First-principles data

LAK on r2SCAN geometries run on a-InGaZnO4 (cooling rate 270 K/ps), O atom (bonded to 3 Ga; 2.55 Å from the defect) at interstitial H (charge +1; as a hydroxyl; nearest metals Zn at 2.2 Å, Ga at 2.4 Å, Zn at 2.6 Å, Zn at 2.7 Å and In at 2.7 Å) (remark: such values missed their lab check; a learned potential made the glass) finished: ¹⁷O quadrupole coupling C_Q (eQV_zz/h) = 4.05 MHz